Simulation summary

r2SCAN + SOC gives Fe4Ir (I4/m) a magnetocrystalline anisotropy constant of -5.51 MJ/m³ and a magnetic anisotropy energy (MAE) of -0.54 meV per magnetic atom.
r2SCAN with HSE06 band edges gives the K_i defect in K3Zn2F7 (#139) (in the growth that favours it most) a formation energy (EF = Eg/2) of 0.92 eV.
HSE06 + SOC predicts that mobile holes (h⁺) in LaCuMg2S4 (#63) has a maximum PF/τ at 600 K of 20 ×10¹⁰ W/(m K² s) and a maximum PF/τ at 900 K of 33 ×10¹⁰ W/(m K² s).
r²SCAN gives the Mössbauer hyperfine parameters of 193Ir in Ba3IrO6 (#128) a quadrupole splitting ΔEQ of Ir of 0.85 mm/s, a zz component of the Ir electric-field-gradient tensor in its principal axis system of 5.50 ×10²¹ V/m² and a ηQ(Ir) of 0.02.
r2SCAN with HSE06 band edges predicts that the Re_Al defect in α-aluminum oxide (in the growth that favours it most) has an E_f(q = -2, EF = E_VBM) of 16.98 eV.
r2SCAN+U predicts that Sr2FeScO5 (#36) has a one-dimensional r.m.s. amplitude of vibration of strontium atoms at 298 K of 0.078 Å, a one-dimensional r.m.s. amplitude of vibration of iron atoms at 298 K of 0.070 Å, a one-dimensional r.m.s. amplitude of vibration of scandium atoms at 298 K of 0.070 Å and a one-dimensional r.m.s. amplitude of vibration of oxygen atoms at 298 K of 0.082 Å.
r²SCAN predicts that Y2ScAg (#99) has an avg. Bader charge (Y) of 0.57 e, an avg. Bader charge (Sc) of 0.73 e and an avg. Bader charge (Ag) of -1.76 e.
HSE06 + SOC predicts that BTe (#166) has an intrinsic Seebeck coefficient along the a axis at 900 K of -158 μV K⁻¹.